{"compound": "beta-silicon nitride", "system": "vacancy–Ti defect pair (V_{N}–Ti_{Si}), 3-coordinate N site, mean N–Si bond length 1.73 Å, spin-only moments 0 μB (charge +3) and 1 μB (charge +2), charge +3 in a higher-lying local minimum", "method": "DD-r²SCAN", "remark": "one charge is never the lowest (negative U)", "ΔQ (+3/+2) [amu^½ Å]": 3.21, "largest atomic displacement between the +3 and +2 charge states [Å]": 0.55}
{"compound": "*CH3C(CH3)N → *CH3C(CH2)N + *H on NiAl(100) (Al-terminated)", "method": "harmonic transition-state theory on RPBE//rev-vdW-DF2", "log10 of the forward rate coefficient in s⁻¹ at 200 °C": 1.5, "log10 of the forward rate coefficient in s⁻¹ at 300 °C": 3.2, "log10 of the forward rate coefficient in s⁻¹ at 400 °C": 4.5, "log10(k_rev/s⁻¹) at 300 °C, per site at unit coverages": 2.4}
{"compound": "α-AlF3(01-12), 5c site", "system": "ligand transfer F* + AlH(CH3)2 → H* + AlF(CH3)2, which hands H to a top Al atom (originally bonded to 5 F), in-plane supercell area: 1.92 nm2", "method": "r²SCAN+rVV10", "ZPE contribution to the adsorption energy of the unreacted adsorbed state [eV]": 0.07, "zero-point energy correction to the reaction energy, from separated reactants to separated products [eV]": 0.02}
{"compound": "amorphous phase of In-Ga-Zn-O with 3:2:1 cation stoichiometry", "system": "O atom (bonded to 2 In and 1 Ga; 3.43 Å from the defect) at an O vacancy holding one H (charge -1; as H on metal; the missing O was bonded to 2 In and 1 Ga; nearest metals Ga at 1.9 Å, In at 2.3 Å, In at 2.3 Å, In at 3.3 Å and In at 3.5 Å)", "method": "HSE06 on r²SCAN geometries", "remark": "such values missed their lab check; a learned potential made the glass; it may ionize in a larger cell; metals trap two of the electrons, and in HSE06 such forms are almost never as stable as charge +1", "electric quadrupole coupling constant C_Q of the O-17 nucleus [MHz]": 5.05}